{"compound": "ZnInGaO₄", "space_group": "R3m", "system": "lead replacing zinc (Pb_Zn), modeled as ordered, net charge +2 per defect, ignoring phonon scattering by free carriers, mean over all directions", "method": "PBEsol (partly with r2SCAN force constants) + T-matrix and Boltzmann transport", "remark": "the same calculation in r2SCAN missed its lab check on dopants that give free carriers; the defect's scattering is probably a little low; the real, disordered material conducts heat much less well", "defect concentration for a 10% reduction in lattice thermal conductivity at 300 K [cm⁻³]": 1.5e+19, "defect concentration for a 50% reduction in lattice thermal conductivity at 300 K [cm⁻³]": 3.6e+20}